{"formula": "MgCN2", "sg": "P63/mmc", "xc": "r²SCAN", "lowest optical phonon at the zone centre (negative if imaginary) [cm⁻¹]": 38.16, "mean lattice thermal conductivity at 300 K [W/(m K)]": 24.36, "lattice thermal conductivity across the c axis at 300 K [W/(m K)]": 24.02, "lattice thermal conductivity along the c axis at 300 K [W/(m K)]": 25.05, "mean lattice thermal conductivity at 300 K with a single isotope of each element [W/(m K)]": 25.21}
{"formula": "RbGaAsH", "sg": "P3m1", "xc": "GGA-PBEsol", "volume [Å³/atom]": 22.3}